DFT results

Calculations on 1T-HfSe₂ monolayer, free-standing, with one top-side Se point vacancy and one Cu atom (where it lands from above) with r2SCAN+rVV10 (remark: the spin state depends on the k-mesh) yield a Hirshfeld-partitioned spin magnetization on Cu of 0.01 Bohr magnetons and a net magnetic moment (spin) of 1 Bohr magnetons.